1. tetragonal PdPtSi₄ [No. 123]: r²SCAN (remark: without LO-TO splitting) highest-frequency Γ mode without LO–TO splitting 383 1/cm
2. B1 cadmium selenide, -1% biaxial strain in the (001) plane: r²SCAN (remark: without LO-TO splitting) highest-frequency Γ mode without LO–TO splitting 106 1/cm [lab value: unstrained CdSe (phase not stated): zone-centre TO phonon 20.9 meV (mode labelled Gamma15)]
3. LaPtSbO6 [P312], +1.6% biaxial strain in the (0001) plane: r²SCAN (remark: without LO-TO splitting) highest-frequency Γ mode without LO–TO splitting 670 1/cm
4. Zr2BTe [P63/mmc]: GGA-PBEsol (remark: without LO-TO splitting) highest-frequency Γ mode without LO–TO splitting 509 1/cm
5. tetragonal BaMgSe₄Zr [No. 125]: PET-OMat-S (machine-learned potential) (remark: without LO-TO splitting) highest-frequency Γ mode without LO–TO splitting 323 1/cm
6. YLu2F3Br6 [C2/m], +1% uniaxial strain along [001]: HSE06+D3(BJ) (remark: without LO-TO splitting) highest-frequency Γ mode without LO–TO splitting 522 1/cm
7. cubic Br₃PSr₃ [No. 221]: GGA-PBEsol (remark: without LO-TO splitting) highest-frequency Γ mode without LO–TO splitting 191 1/cm
8. trigonal Ag₅O₃Zr [No. 157]: GGA-PBEsol (remark: without LO-TO splitting) highest-frequency Γ mode without LO–TO splitting 662 1/cm
9. tetragonal Ag₂GeHgTe₄ [No. 121], +1.5% biaxial strain in the (100) plane, other dimensions held: GGA-PBEsol (remark: without LO-TO splitting) highest-frequency Γ mode without LO–TO splitting 207 1/cm
10. cubic PdTi₃ [No. 223]: r²SCAN (remark: without LO-TO splitting) highest-frequency Γ mode without LO–TO splitting 295 1/cm
11. Sc3Y2GaN6 [P3m1], on the lattice of Sc3In2GaN6: r²SCAN (remark: without LO-TO splitting) highest-frequency Γ mode without LO–TO splitting 714 1/cm
12. hexagonal NiRu₅ [No. 187], +1.2% uniaxial strain along [1-100]: GGA-PBEsol (remark: without LO-TO splitting) highest-frequency Γ mode without LO–TO splitting 275 1/cm